Within r2SCAN+rVV10 shifted to the HSE06 gap, Bi₂YLiCs₂ in Ibam is found to have a refractive index n along [100] at λ = 589 nm of 3.42, an index of refraction along b at a wavelength of 589 nm of 3.19 and a n (E ∥ c, λ = 589 nm) of 3.59.
Within r2SCAN+U shifted to the HSE06 gap, MnCoSm₂O₆ in P2₁/c is found to have a n(589 nm) at 16° from c of 2.53, a refractive index at 589 nm in a direction 19° from the a axis of 2.55 and an index of refraction along b at a wavelength of 589 nm of 2.58.
Ca2PbSnS4 in P2/m was studied in r2SCAN shifted to the HSE06 gap, where its refractive index n along [100] at λ = 589 nm equals 2.96, its index of refraction along b at a wavelength of 589 nm equals 2.96 and its refractive index n for 589 nm light polarised normal to (001) equals 3.02.
SrTlSeCl in R3m was studied in r2SCAN+rVV10 shifted to the HSE06 gap, where its RI at 589 nm (polarization ⊥ c) equals 2.33 and its n (E ∥ c, λ = 589 nm) equals 2.31.
Within r2SCAN+rVV10 shifted to the HSE06 gap, Fr₃P₂Cl₉ in P-3m1 is found to have a RI at 589 nm (polarization ⊥ c) of 2.19 and a n (E ∥ c, λ = 589 nm) of 2.16.
TaCrLa₂N₅ in P2₁ was studied in r2SCAN shifted to the HSE06 gap, where its index of refraction along b at a wavelength of 589 nm equals 2.95, its n(589 nm) at 4° from c equals 3.17 and its RI at 589 nm (almost normal to the bc plane) equals 3.67.
Ga4Sb2O9 in Pbam was studied in r2SCAN shifted to the HSE06 gap, where its refractive index n along [100] at λ = 589 nm equals 2.01, its index of refraction along b at a wavelength of 589 nm equals 2.05 and its n (E ∥ c, λ = 589 nm) equals 2.03.
NbS₂ICl in P-1 was studied in r2SCAN+rVV10 shifted to the HSE06 gap, where its n(589 nm) at 11° from c equals 2.53, its refractive index at 589 nm in a direction 39° from the a axis equals 2.70 and its refractive index at 589 nm in a direction 9° from the b axis equals 2.85.
Zr₂US₆ in P-31m was studied in r2SCAN+rVV10 shifted to the HSE06 gap, where its RI at 589 nm (polarization ⊥ c) equals 3.77 and its n (E ∥ c, λ = 589 nm) equals 2.41.
Within r2SCAN+rVV10 shifted to the HSE06 gap, Cs4AuHCl2 in P2/m is found to have a RI at 589 nm (almost normal to the bc plane) of 1.78, an index of refraction along b at a wavelength of 589 nm of 1.79 and a n(589 nm) at 9° from c of 1.79.
Ta₂La₃N₅Se₂ in I4/mmm was studied in r2SCAN shifted to the HSE06 gap, where its RI at 589 nm (polarization ⊥ c) equals 3.47 and its n (E ∥ c, λ = 589 nm) equals 3.32.
Within r2SCAN shifted to the HSE06 gap, ordered AgGa₀.₅Al₀.₅O₂ in I-4 is found to have a RI at 589 nm (polarization ⊥ c) of 2.04 and a n (E ∥ c, λ = 589 nm) of 2.03.
MoBi₁₄O₂₄ in P1 was studied in r2SCAN shifted to the HSE06 gap, where its refractive index at 589 nm in a direction 16° from the b axis equals 2.36, its refractive index at 589 nm in a direction 9° from the a axis equals 2.37 and its n(589 nm) at 19° from c equals 2.38.
Within r2SCAN+rVV10 shifted to the HSE06 gap, PrPoCl in P4/nmm is found to have a RI at 589 nm (polarization ⊥ c) of 3.82 and a n (E ∥ c, λ = 589 nm) of 3.23.
TlHSO4 in P21/m was studied in r2SCAN shifted to the HSE06 gap, where its index of refraction along b at a wavelength of 589 nm equals 1.74, its refractive index at 589 nm in a direction 44° from the a axis equals 1.75 and its n(589 nm) at 32° from c equals 1.79. In the lab, TlHSO4 (α) shows a refractive index of 1.69 (at 589 nm, middle principal value).
Within r2SCAN+U shifted to the HSE06 gap, NiCdGe₂O₆ in C2/c is found to have a n(589 nm) at 33° from c of 1.91, an index of refraction along b at a wavelength of 589 nm of 1.93 and a refractive index at 589 nm in a direction 46° from the a axis of 1.95.
W₂Mg₄O₉ in C2/c was studied in r2SCAN+U shifted to the HSE06 gap, where its n(589 nm) at 32° from c equals 2.07, its refractive index at 589 nm in a direction 33° from the a axis equals 2.17 and its index of refraction along b at a wavelength of 589 nm equals 2.20.
MgCsAsCl₆ in P312 was studied in r2SCAN+rVV10 shifted to the HSE06 gap, where its RI at 589 nm (polarization ⊥ c) equals 1.90 and its n (E ∥ c, λ = 589 nm) equals 1.88.
Within r2SCAN shifted to the HSE06 gap, PuFrSbO₆ in C2/m is found to have a refractive index at 589 nm in a direction 59° from the a axis of 2.16, an index of refraction along b at a wavelength of 589 nm of 2.19 and a n(589 nm) at 23° from c of 2.34.
Within r2SCAN+rVV10 shifted to the HSE06 gap, C12H10Cl2N4Zn in C2/c is found to have a refractive index at 589 nm in a direction 18° from the a axis of 1.72, an index of refraction along b at a wavelength of 589 nm of 1.85 and a n(589 nm) at 20° from c of 1.90.
AlCuBr₄ in P-42c was studied in r2SCAN+rVV10 shifted to the HSE06 gap, where its RI at 589 nm (polarization ⊥ c) equals 1.89 and its n (E ∥ c, λ = 589 nm) equals 1.90.
Ac₂Te₂S in Cmc2₁ was studied in r2SCAN+rVV10 shifted to the HSE06 gap, where its refractive index n along [100] at λ = 589 nm equals 2.87, its index of refraction along b at a wavelength of 589 nm equals 2.81 and its n (E ∥ c, λ = 589 nm) equals 2.90.
Cu₂MgP₂O₈ in C2 was studied in r2SCAN shifted to the HSE06 gap, where its index of refraction along b at a wavelength of 589 nm equals 1.71, its refractive index at 589 nm in a direction 46° from the a axis equals 1.81 and its n(589 nm) at 20° from c equals 1.85.
Bi₂PdFeHf₂ in I-42d was studied in r2SCAN shifted to the HSE06 gap, where its RI at 589 nm (polarization ⊥ c) equals 6.04 and its n (E ∥ c, λ = 589 nm) equals 5.78.